{"formula": "intermetallic BaYPt₂", "sg": "P4/mmm, #123", "xc": "r2SCAN meta-GGA", "shear modulus μ [GPa]": 27.5, "E [GPa]": 73.3, "negative ratio of transverse to axial strain": 0.33, "density [g/cm³]": 10.5, "bulk modulus B [GPa]": 73.0, "A_U": 0.54}
{"formula": "NiIr5", "sg": "Amm2", "xc": "r2SCAN meta-GGA", "shear modulus μ [GPa]": 137, "E [GPa]": 363, "negative ratio of transverse to axial strain": 0.32, "density [g/cm³]": 20.5, "bulk modulus B [GPa]": 342, "A_U": 0.64}
{"formula": "TiTaZn4", "sg": "F-43m", "xc": "r2SCAN meta-GGA", "shear modulus μ [GPa]": 80.5, "E [GPa]": 203, "negative ratio of transverse to axial strain": 0.26, "density [g/cm³]": 9.28, "bulk modulus B [GPa]": 142, "A_U": 0.04}
{"formula": "C₄H₁₆Fe₃N₄Se₄", "sg": "C2/c, #15", "xc": "r2SCAN+rVV10", "shear modulus μ [GPa]": 12.1, "E [GPa]": 30.8, "negative ratio of transverse to axial strain": 0.27, "density [g/cm³]": 3.03, "bulk modulus B [GPa]": 21.8, "A_U": 0.44}
{"formula": "La₆SbAs₃Te₂", "sg": "C2/m, #12", "xc": "r2SCAN+rVV10", "shear modulus μ [GPa]": 37.6, "E [GPa]": 94.8, "negative ratio of transverse to axial strain": 0.26, "density [g/cm³]": 6.28, "bulk modulus B [GPa]": 66.0, "A_U": 1.5}
{"formula": "NbRuRhAu", "sg": "Pmmm", "xc": "r2SCAN meta-GGA", "shear modulus μ [GPa]": 121, "E [GPa]": 313, "negative ratio of transverse to axial strain": 0.29, "density [g/cm³]": 13.5, "bulk modulus B [GPa]": 248, "A_U": 0.53}
{"formula": "intermetallic TiNi₅Al₄", "sg": "P4/mmm, #123", "xc": "r2SCAN meta-GGA", "shear modulus μ [GPa]": 63.7, "E [GPa]": 170, "negative ratio of transverse to axial strain": 0.34, "density [g/cm³]": 6.19, "bulk modulus B [GPa]": 175, "A_U": 3.6}
{"formula": "β-SnCsI₃", "xc": "r2SCAN+rVV10", "shear modulus μ [GPa]": 8.4, "E [GPa]": 21.9, "negative ratio of transverse to axial strain": 0.31, "density [g/cm³]": 4.58, "bulk modulus B [GPa]": 18.8, "A_U": 1.3}
{"formula": "Ni₇GeAs₂", "sg": "I4/mmm, #139", "xc": "r2SCAN meta-GGA", "shear modulus μ [GPa]": 69.7, "E [GPa]": 186, "negative ratio of transverse to axial strain": 0.33, "density [g/cm³]": 8.54, "bulk modulus B [GPa]": 184, "A_U": 0.96}
{"formula": "intermetallic NbPdZn", "sg": "Cmcm, #63", "xc": "r2SCAN meta-GGA", "shear modulus μ [GPa]": 62.6, "E [GPa]": 166, "negative ratio of transverse to axial strain": 0.33, "density [g/cm³]": 9.56, "bulk modulus B [GPa]": 163, "A_U": 1.2}
{"formula": "silver niobium fluoride AgNbF₆", "sg": "P-31c, #163", "xc": "r2SCAN meta-GGA", "shear modulus μ [GPa]": 4.7, "E [GPa]": 12.3, "negative ratio of transverse to axial strain": 0.29, "density [g/cm³]": 4.03, "bulk modulus B [GPa]": 9.1, "A_U": 5.6}
{"formula": "Al₂GeSe", "sg": "I-42d, #122", "xc": "r2SCAN meta-GGA", "shear modulus μ [GPa]": 35.6, "E [GPa]": 89.8, "negative ratio of transverse to axial strain": 0.26, "density [g/cm³]": 3.60, "bulk modulus B [GPa]": 62.9, "A_U": 0.56}
{"formula": "C₁₈H₂₀Au₂N₈", "sg": "P-1, #2", "xc": "r2SCAN+rVV10", "shear modulus μ [GPa]": 6.9, "E [GPa]": 18.2, "negative ratio of transverse to axial strain": 0.32, "density [g/cm³]": 2.63, "bulk modulus B [GPa]": 14.2, "A_U": 6.9}
{"formula": "intermetallic MgPd₄", "sg": "I4/m, #87", "xc": "r2SCAN meta-GGA", "shear modulus μ [GPa]": 52.1, "E [GPa]": 140, "negative ratio of transverse to axial strain": 0.35, "density [g/cm³]": 9.87, "bulk modulus B [GPa]": 151, "A_U": 1.4}
{"formula": "Nd2Te4O11", "sg": "C2/c", "xc": "r2SCAN meta-GGA", "shear modulus μ [GPa]": 36.2, "E [GPa]": 88.9, "negative ratio of transverse to axial strain": 0.23, "density [g/cm³]": 6.15, "bulk modulus B [GPa]": 49.5, "A_U": 1.0}
{"formula": "C14H10CdN12S2", "sg": "P21/c", "xc": "r2SCAN+rVV10", "shear modulus μ [GPa]": 7.0, "E [GPa]": 18.5, "negative ratio of transverse to axial strain": 0.32, "density [g/cm³]": 1.96, "bulk modulus B [GPa]": 13.7, "A_U": 6.3}
{"formula": "calcium magnesium vanadium oxide CaMg₆VO₈", "sg": "P4/mmm, #123", "xc": "r2SCAN+U", "shear modulus μ [GPa]": 119, "E [GPa]": 285, "negative ratio of transverse to axial strain": 0.20, "density [g/cm³]": 3.77, "bulk modulus B [GPa]": 158, "A_U": 0.01}
{"formula": "C19H16N2OS", "sg": "P1", "xc": "r2SCAN+rVV10", "shear modulus μ [GPa]": 4.3, "E [GPa]": 11.4, "negative ratio of transverse to axial strain": 0.34, "density [g/cm³]": 1.42, "bulk modulus B [GPa]": 11.5, "A_U": 3.6}
{"formula": "scandium zirconium nitride ScZrN₂", "sg": "P4/mmm, #123", "xc": "r2SCAN meta-GGA", "shear modulus μ [GPa]": 180, "E [GPa]": 432, "negative ratio of transverse to axial strain": 0.20, "density [g/cm³]": 5.83, "bulk modulus B [GPa]": 242, "A_U": 0.02}
{"formula": "intermetallic Zn₅Al₃", "sg": "Cmmm, #65", "xc": "r2SCAN meta-GGA", "shear modulus μ [GPa]": 24.7, "E [GPa]": 67.8, "negative ratio of transverse to axial strain": 0.37, "density [g/cm³]": 5.61, "bulk modulus B [GPa]": 88.4, "A_U": 4.8}
{"formula": "lutetium iridium oxide Lu₃IrO₇", "sg": "P2₁/m, #11", "xc": "r2SCAN meta-GGA", "shear modulus μ [GPa]": 89.9, "E [GPa]": 229, "negative ratio of transverse to axial strain": 0.27, "density [g/cm³]": 10.3, "bulk modulus B [GPa]": 164, "A_U": 0.21}
{"formula": "potassium manganese chromium sulfide K₂MnCr₂S₆", "sg": "C2/m, #12", "xc": "r2SCAN meta-GGA", "shear modulus μ [GPa]": 29.1, "E [GPa]": 72.9, "negative ratio of transverse to axial strain": 0.25, "density [g/cm³]": 3.01, "bulk modulus B [GPa]": 47.6, "A_U": 1.2}
{"formula": "NiCaGeN", "sg": "P4/nmm, #129", "xc": "r2SCAN meta-GGA", "shear modulus μ [GPa]": 54.6, "E [GPa]": 142, "negative ratio of transverse to axial strain": 0.30, "density [g/cm³]": 5.23, "bulk modulus B [GPa]": 115, "A_U": 0.35}
{"formula": "magnesium manganese tantalum oxide Mg₂MnTa₂O₈", "sg": "C2/c, #15", "xc": "r2SCAN+U", "shear modulus μ [GPa]": 66.1, "E [GPa]": 172, "negative ratio of transverse to axial strain": 0.30, "density [g/cm³]": 6.64, "bulk modulus B [GPa]": 145, "A_U": 0.24}